Simulation summary

Zr_Sc in scandium iridium silicide (Sc4Ir7Si6) (Im-3m) (1 of 8 replaced) was studied in DFT (r2SCAN), where its substitution energy equals 0.07 eV.